Simulation summary

Task: estimate the r²SCAN result for Zn3BN3 in No. 217.
Answer: magnetic moment per atom 0.00 μ_B/atom

Q: What does vdW-DF3-opt2 give for CaMoO3 in No. 57?
A: The E_form is -2.59 eV per atom.
Experimentally, CaMoO3 (Pnma) has a formation enthalpy of -1238 kJ/mol.

Task: estimate the r²SCAN result for Sm2Zr3Ge4 in P21/c (remark: 4f moments left out; the magnetic order is undecided).
Answer: magnetic moment per atom 0.03 μ_B/atom

Q: What does r2SCAN+rVV10 give for BiGeTe3 in No. 162?
A: The bulk modulus B is 24 GPa.